{"formula": "the gas-phase reaction Nb(SiH3)F4 → NbF4 + SiH3", "xc": "CCSD(T)//PBE0-D3(BJ)", "remark": "not checked against measurements", "bond-breaking enthalpy at 298 K [kJ/mol]": 176.8}
{"formula": "gas-phase reaction TaCl(OiPr)4 → Ta(OiPr)4 + Cl", "xc": "ωB97M-V//PBE0-D3(BJ)", "bond-breaking enthalpy at 298 K [kJ/mol]": 457.9, "G(products) − G(reactants) at 298 K and 1 bar [kJ/mol]": 417, "G(products) − G(reactants) at 500 K and 1 bar [kJ/mol]": 388, "G(products) − G(reactants) at 700 K and 1 bar [kJ/mol]": 360}
{"formula": "gas-phase reaction TeH(OSiMe3) → TeH + OSiMe3", "xc": "ωB97M-V//PBE0-D3(BJ)", "remark": "not checked against measurements; spin-orbit coupling is treated only roughly", "bond-breaking enthalpy at 298 K [kJ/mol]": 254.2, "G(products) − G(reactants) at 298 K and 1 bar [kJ/mol]": 211, "G(products) − G(reactants) at 500 K and 1 bar [kJ/mol]": 180, "G(products) − G(reactants) at 700 K and 1 bar [kJ/mol]": 149}
{"formula": "the gas-phase reaction Hf(NHtBu)(OMe)3 → Hf(OMe)3 + NHtBu", "xc": "ωB97M(2)//PBE0-D3(BJ)", "remark": "not checked against measurements", "bond-breaking enthalpy at 298 K [kJ/mol]": 411.5}
{"formula": "gas-phase reaction GeH2(PMe3) → GeH2 + PMe3", "xc": "CCSD(T)//PBE0-D3(BJ)", "remark": "not checked against measurements", "bond-breaking enthalpy at 298 K [kJ/mol]": 138.9}
{"formula": "gas-phase reaction HfCp2Cl2 → HfCpCl2 + Cp", "xc": "ωB97M-V//PBE0-D3(BJ)", "remark": "not checked against measurements", "bond-breaking enthalpy at 298 K [kJ/mol]": 387.9, "G(products) − G(reactants) at 298 K and 1 bar [kJ/mol]": 322, "G(products) − G(reactants) at 500 K and 1 bar [kJ/mol]": 278, "G(products) − G(reactants) at 700 K and 1 bar [kJ/mol]": 236}
{"formula": "gas-phase reaction Ti(NMe2)3(dmp) → Ti(NMe2)3 + dmp", "case": "dmp: 3-dimethylaminopropyl", "xc": "CCSD(T)//PBE0-D3(BJ)", "remark": "not checked against measurements", "bond-breaking enthalpy at 298 K [kJ/mol]": 297.7}
{"formula": "gas-phase reaction RuCpMe(CO)2 → RuMe(CO)2 + Cp", "xc": "PBE0-D3(BJ)", "remark": "not checked against measurements", "bond-breaking enthalpy at 298 K [kJ/mol]": 405.0, "ΔS of reaction at T = 298 K and p = 1 bar [J/(mol K)]": 226}
{"formula": "gas-phase reaction CuCl(NH3) → CuCl + NH3", "xc": "r2SCAN-D4//PBE0-D3(BJ)", "remark": "this method missed its lab check", "bond-breaking enthalpy at 298 K [kJ/mol]": 191.6}
{"formula": "gas-phase reaction Ag(NMe2) → Ag + NMe2", "xc": "ωB97M-V//PBE0-D3(BJ)", "remark": "not checked against measurements", "bond-breaking enthalpy at 298 K [kJ/mol]": 116.8, "G(products) − G(reactants) at 298 K and 1 bar [kJ/mol]": 78, "G(products) − G(reactants) at 500 K and 1 bar [kJ/mol]": 52, "G(products) − G(reactants) at 700 K and 1 bar [kJ/mol]": 27}
{"formula": "the gas-phase reaction Al(dmamp)3 → Al(dmamp)2 + dmamp", "case": "dmamp: 1-dimethylamino-2-methyl-2-propoxo", "xc": "r2SCAN-D4//PBE0-D3(BJ)", "remark": "not checked against measurements", "bond-breaking enthalpy at 298 K [kJ/mol]": 453.4}
{"formula": "gas-phase reaction HfCl3(OMe) → HfCl2(OMe) + Cl", "xc": "CCSD(T)//PBE0-D3(BJ)", "remark": "not checked against measurements", "bond-breaking enthalpy at 298 K [kJ/mol]": 508.0}